Computed values

Compound & Symmetry & Theory & Result \\
\hline
Li$_{2}$C$_{2}$ (dilithium acetylide) & Immm, no. 71 & r²SCAN & mean on site force constant (Li) 57 N/m; mean on site force constant (C) 491 N/m \\
chalcopyrite cadmium silicon diphosphide & - & r²SCAN & mean on site force constant (Cd) 96 N/m; mean on site force constant (Si) 236 N/m; mean on site force constant (P) 192 N/m \\
AgScW2O8 & C2/c & r²SCAN & mean on site force constant (Ag) 70 N/m; mean on site force constant (Sc) 206 N/m; mean on site force constant (W) 743 N/m; mean on site force constant (O) 249 N/m \\
Sr$_{6}$HoSc(BO$_{3}$)$_{6}$ & R$\bar{3}$, no. 148 & r²SCAN & mean on site force constant (Sr) 113 N/m; mean on site force constant (Ho) 238 N/m; mean on site force constant (Sc) 295 N/m; mean on site force constant (B) 621 N/m; mean on site force constant (O) 300 N/m \\